Calculations on Na2PbNpCl8 in P2/m with r2SCAN+rVV10 shifted to the HSE06 gap yield a calculated blueshift of the absorption onset from the bandgap of 0.09 eV, a lowest photon energy with direct absorption coefficient α<sub>dir</sub> ≥ 10 μm⁻¹ of 3.89 eV, a direct absorption coefficient at 589 nm of 0.00 per μm and a limiting efficiency of a 0.5-micrometre-thick solar cell based on the direct absorption spectrum of 11.4 %.

Calculations on RbLiInBr3 in P21/m with r2SCAN+rVV10 yield a conduction-band effective mass of 1.20 m_0.

Calculations on Cs<sub>3</sub>Sc<sub>2</sub>CrSe<sub>6</sub> in C2/m, no. 12 with r2SCAN+rVV10 yield an average net Bader charge per Cs atom of 0.76 e, an average net Bader charge per Sc atom of 1.82 e, an average net Bader charge per Cr atom of 1.31 e and an average net Bader charge per Se atom of -1.20 e.

Calculations on Mn<sub>7</sub>O<sub>12</sub> in Im-3, no. 204 with r2SCAN+U yield a CIE L* of 55, a CIELAB red-green coordinate a* of 6, a b* (CIELAB color) of -8 and a CIELAB chroma of 10.